Computed values

| formula | space group | case | method | remark | result |
|---|---|---|---|---|---|
| Heusler Ni$_2$TaAl | - | - | TASK | not checked against measurements; the lattice has imaginary phonons at 295 K in one or more functionals | ballistic conductance per area (across the (001) plane) 0.588 ×10¹⁵ S/m²; ballistic conductance per area (across the (110) plane) 0.625 ×10¹⁵ S/m²; ballistic conductance per area (across the (111) plane) 0.659 ×10¹⁵ S/m²; ballistic conductance per area (mean over all planes) 0.629 ×10¹⁵ S/m² |
| α-moly disilicide | #139 | - | GGA-PBEsol | not checked against measurements | ballistic conductance per area (across the (001) plane) 0.144 ×10¹⁵ S/m²; ballistic conductance per area (across the (100) plane) 0.120 ×10¹⁵ S/m²; ballistic conductance per area (across the (110) plane) 0.125 ×10¹⁵ S/m²; ballistic conductance per area (across the (101) plane) 0.144 ×10¹⁵ S/m²; ballistic conductance per area (across the (111) plane) 0.137 ×10¹⁵ S/m²; ballistic conductance per area (mean over all planes) 0.146 ×10¹⁵ S/m² |
| LuPdGa$_2$ | #63 | r2SCAN-relaxed structure, a < c < b | LAK | - | ballistic conductance per area (across the (111) plane) 0.516 ×10¹⁵ S/m² |
| Lu$_5$Ni$_2$In$_4$ | #55 | r2SCAN-relaxed structure, c < a < b | GGA-PBEsol | - | ballistic conductance per area (across the (111) plane) 0.468 ×10¹⁵ S/m² |
| lanthanum ditelluride | #28 | structure optimized with r2SCAN, axes chosen so that c > a > b | LAK | without dispersion, so weakly bound layers or chains may lie too far apart; its Fermi surface is small, so slight doping could change this greatly | ballistic conductance per area (across the (001) plane) 0.00312 ×10¹⁵ S/m²; ballistic conductance per area (across the (100) plane) 0.0170 ×10¹⁵ S/m²; ballistic conductance per area (across the (010) plane) 0.0124 ×10¹⁵ S/m²; ballistic conductance per area (across the (110) plane) 0.0121 ×10¹⁵ S/m²; ballistic conductance per area (across the (101) plane) 0.0127 ×10¹⁵ S/m²; ballistic conductance per area (across the (011) plane) 0.0114 ×10¹⁵ S/m² |
| breithauptite (NiSb) | P63/mmc | - | TASK | not checked against measurements | ballistic conductance per area (across the (0001) plane) 0.789 ×10¹⁵ S/m²; ballistic conductance per area (across the (10-10) plane) 0.759 ×10¹⁵ S/m²; ballistic conductance per area (across the (11-20) plane) 0.762 ×10¹⁵ S/m²; ballistic conductance per area (across the (10-11) plane) 0.738 ×10¹⁵ S/m²; ballistic conductance per area (mean over all planes) 0.745 ×10¹⁵ S/m² |
| molybdenum boron carbide | #63 | r2SCAN-relaxed structure, c < a < b | LAK | the lattice has imaginary phonons at 295 K in one or more functionals | ballistic conductance per area (across the (001) plane) 0.771 ×10¹⁵ S/m²; ballistic conductance per area (across the (100) plane) 0.792 ×10¹⁵ S/m²; ballistic conductance per area (across the (010) plane) 0.415 ×10¹⁵ S/m²; ballistic conductance per area (across the (110) plane) 0.785 ×10¹⁵ S/m²; ballistic conductance per area (across the (101) plane) 0.760 ×10¹⁵ S/m²; ballistic conductance per area (across the (011) plane) 0.763 ×10¹⁵ S/m² |
| ZrCu$_2$Zn | #225 | r2SCAN-relaxed structure | GGA-PBEsol | - | ballistic conductance per area (across the (001) plane) 0.476 ×10¹⁵ S/m²; ballistic conductance per area (across the (110) plane) 0.497 ×10¹⁵ S/m²; ballistic conductance per area (across the (111) plane) 0.511 ×10¹⁵ S/m² |
| Ti3Pd5 | P4/mmm | r2SCAN structure | LAK | the lattice has imaginary phonons at 295 K in one or more functionals | ballistic conductance per area (across the (001) plane) 0.299 ×10¹⁵ S/m²; ballistic conductance per area (across the (100) plane) 0.595 ×10¹⁵ S/m²; ballistic conductance per area (across the (110) plane) 0.602 ×10¹⁵ S/m²; ballistic conductance per area (across the (101) plane) 0.577 ×10¹⁵ S/m²; ballistic conductance per area (across the (111) plane) 0.595 ×10¹⁵ S/m² |
| Y$_2$Al | #62 | structure optimized with r2SCAN, axes chosen so that c > a > b | HSE | - | ballistic conductance per area (across the (111) plane) 0.286 ×10¹⁵ S/m² |
| LaZn$_4$ | #63 | r2SCAN-relaxed structure, c < a < b | r²SCAN | - | ballistic conductance per area (across the (111) plane) 0.454 ×10¹⁵ S/m² |
| calcium nickel nitride | #131 | - | r²SCAN | not checked against measurements | ballistic conductance per area (across the (001) plane) 0.0654 ×10¹⁵ S/m²; ballistic conductance per area (across the (100) plane) 0.604 ×10¹⁵ S/m²; ballistic conductance per area (across the (110) plane) 0.736 ×10¹⁵ S/m²; ballistic conductance per area (across the (101) plane) 0.541 ×10¹⁵ S/m²; ballistic conductance per area (across the (111) plane) 0.695 ×10¹⁵ S/m²; ballistic conductance per area (mean over all planes) 0.537 ×10¹⁵ S/m² |